Computed values

Q: What does TASK give for ordered In0.5Al0.5Te (#160)?
A: The N(E) within ~0.2 eV of EF is 0.093 states/eV per atom.